compound & symmetry & method & total energy with respect to the R3̄c structure [meV per atom] \\
\hline
CuNbO₃ (copper niobium oxide) & R3c, #161 & GGA-PBE & -5.28 \\